Computed values

Task: estimate the transition-state theory on HSE06-D3(BJ)//r2SCAN+rVV10 result for the reaction Ta-O-H* + SiCl4 → Ta-O-SiCl3* + HCl (next cycle's ligand exchange; following O-H* + TaCl5 → O-TaCl4* + HCl and then O-TaCl4* + H2O → O-TaCl3(OH)* + HCl and then O-TaCl3(OH)* + H2O → O-TaCl2(OH)2* + HCl and then O-TaCl2(OH)2* + H2O → O-TaCl(OH)3* + HCl and then O-TaCl(OH)3* + H2O → O-Ta(OH)4* + HCl; the grafted Ta is bonded to one O and one OH of the surface) on α-cristobalite SiO2(101) with 4.9 single silanols per nm² (1.63 nm² cell) (remark: r2SCAN+rVV10 missed its lab check on barriers).
Answer: log10 of the rate of crossing the barrier in s⁻¹ (from the gas at 1 Torr, per free site, 100 °C) 0.9, log10 of the rate of crossing the barrier in s⁻¹ (from the gas at 1 Torr, per free site, 200 °C) 0.9, log10 of the rate of crossing the barrier in s⁻¹ (from the gas at 1 Torr, per free site, 300 °C) 1.0, log10 of the rate of crossing the barrier in s⁻¹ (from the gas at 1 Torr, per free site, 400 °C) 1.0, log10 of the rate constant of crossing the barrier in s⁻¹ (from the adsorbed state, 100 °C) 5.4 and log10 of the rate constant of crossing the barrier in s⁻¹ (from the adsorbed state, 200 °C) 7.1

Q: What does transition-state theory on RPBE//r2SCAN+rVV10 give for the etch step (*Ge)GeCl3 + H2O(g) → *GeH + GeCl3(OH)(g) (H2O breaking the last Ge-Ge back bond) on slab of Ge(111) whose top-layer atoms are each capped with one H (1.25 nm² cell) (remark: r2SCAN+rVV10 missed its lab check on barriers)?
A: The log10 of the rate of crossing the barrier in s⁻¹ (from the gas at 1 Torr, per free site, 25 °C) is -31.6, the log10 of the rate of crossing the barrier in s⁻¹ (from the gas at 1 Torr, per free site, 250 °C) is -17.1 and the log10 of the rate of crossing the barrier in s⁻¹ (from the gas at 1 Torr, per free site, 600 °C) is -9.2.